## MgBeO$_{2}$ [#156]
DFT-PBE results
formation energy: -2.53 eV/atom

## WMoC [P3m1]
PET-OMAD-S (machine-learned potential) results
formation energy: -0.08 eV/atom